Ag7Cu8Al16S32Br (space group Cmm2) by DFT-r2SCAN -> elastic shear modulus 27 GPa, modulus of elasticity in tension 73 GPa